DFT results

Crystal	Space group	Case	Theory	Product ρλ of resistivity and mean free path (constant mean free path) [×10⁻¹⁶ Ω m²]
LiMgPdSn	F-43m, cubic	r2SCAN structure	DFT (r2SCAN)	12.0